{"compound": "Eu3SnTeI6", "space_group": "R3m", "method": "r2SCAN+U, with Eu²⁺ and U = 5 eV", "position of the lowest unoccupied 4f level (r2SCAN+U) [eV]": 9.7, "r2SCAN+U energy of the highest occupied 4f state [eV]": -0.7}
{"compound": "Eu(OH)₂", "space_group": "P-3m1", "method": "r2SCAN+U, with Eu²⁺ and U = 5 eV", "position of the lowest unoccupied 4f level (r2SCAN+U) [eV]": 13.4, "r2SCAN+U energy of the highest occupied 4f state [eV]": 2.9}
{"compound": "EuBeF₄", "space_group": "I4₁/amd", "method": "r2SCAN+U, with Eu²⁺ and U = 5 eV", "position of the lowest unoccupied 4f level (r2SCAN+U) [eV]": 15.6, "r2SCAN+U energy of the highest occupied 4f state [eV]": 4.7}
{"compound": "CaEu(CO₃)₂", "space_group": "P2₁/m", "method": "r2SCAN+U, with Eu²⁺ and U = 5 eV", "position of the lowest unoccupied 4f level (r2SCAN+U) [eV]": 12.4, "r2SCAN+U energy of the highest occupied 4f state [eV]": 1.6}
{"compound": "LiEuF₃", "space_group": "R-3c", "method": "r2SCAN+U, with Eu²⁺ and U = 5 eV", "position of the lowest unoccupied 4f level (r2SCAN+U) [eV]": 14.8, "r2SCAN+U energy of the highest occupied 4f state [eV]": 3.9}